Simulation summary

SiCl<sub>4</sub> on hydroxylated hexagonal La<sub>2</sub>O<sub>3</sub>(0001) at 10.0 OH nm⁻², not dissociated, surface concentration 0.83E14 cm-2 | r2SCAN+rVV10 (remark: one of several forms of this termination; the surface is metastable, as it has a lower form; at best metastable, as a reacted form is lower in r2SCAN+rVV10; a bond of the surface opens) | shortest bond from adsorbate Cl to surface La 3.14 Å | shortest bond from adsorbate Si to surface O 1.60 Å | shortest H···Cl hydrogen-bond distance (surface O-H donor) 2.10 Å | largest change in d(Si–Cl) from the free to the adsorbed molecule 0.335 Å